Task: estimate the DFT-r2SCAN result for osmium diffusion via vacancies in Al (Fm3̄m) (replacing aluminum, with an aluminum-site vacancy as its partner).
Answer: magnetic moment of Os (at the transition state) 0 μB, relaxation volume (at the transition state) -3.7 Å³ and shortest Os-Al distance (at the transition state) 2.43 Å